Simulation summary

orthorhombic Li3SbO4 in Cmmm
functional: HSE
theoretical band gap Eg: 4.3 eV

3R-NbS2
functional: r²SCAN
enthalpy of formation: -1.2 eV/atom
expt.: NbS2 (phase not stated): formation enthalpy = -1.23 eV/atom (298.15 K)

Li3SiB2C2 in P3m1
functional: r²SCAN
ρ: 2.13 g/cm³
crystal binding energy relative to isolated atoms: 4.94 eV/atom
total density of states (TDOS) at EF: 0.18 per eV per atom

monoclinic HgSiTe3 in C2/m
functional: HSE
theoretical minimum direct band gap: 0.96 eV

monoclinic potassium titanium chloride KTiCl3 in C2/m
functional: r²SCAN+U
theoretical minimum direct band gap: 2.23 eV

CrB-type NbB
functional: GGA-PBE
ρ: 7.51 g/cm³
energy relative to competing phases: -45 meV per atom
crystal binding energy relative to isolated atoms: 7.42 eV/atom
total density of states (TDOS) at EF: 0.25 per eV per atom
expt.: density = 7.5 g/cm³

CrOCl2 in Immm
functional: r²SCAN+U
enthalpy of formation: -1.4 eV/atom

cubic Mn2SiN4 in Fd-3m
functional: r²SCAN
enthalpy of formation: -0.7 eV/atom

Co5F12 in P-1
functional: r²SCAN+U
enthalpy of formation: -2.2 eV/atom

orthorhombic ScCuGa intermetallic in Pnma
functional: GGA-PBE
volume per atom: 17 Å³/atom

ZnMo2O4 in Fd-3m
functional: r²SCAN+U
ρ: 6.34 g/cm³
energy relative to competing phases: -16 meV per atom

cubic francium thallium scandium chloride Fr2TlScCl6 in Fm-3m
functional: HSEsol
theoretical band gap Eg: 4.6 eV

Sr2CoSnO6 in R-3
functional: r²SCAN+rVV10
ρ: 6.30 g/cm³
crystal binding energy relative to isolated atoms: 5.19 eV/atom

monoclinic magnesium tantalum sulfide MgTa2S6 in C2/m
functional: r²SCAN
net magnetic moment μ: 0.0 μB/atom

orthorhombic iron scandium osmium oxide Fe2ScOsO8 in Cmmm
functional: r²SCAN+U
bulk elastic modulus: 188 GPa

AcMnSi in P4/nmm
functional: r²SCAN
ρ: 6.98 g/cm³
energy relative to competing phases: -35 meV per atom
crystal binding energy relative to isolated atoms: 4.33 eV/atom
total density of states (TDOS) at EF: 0.28 per eV per atom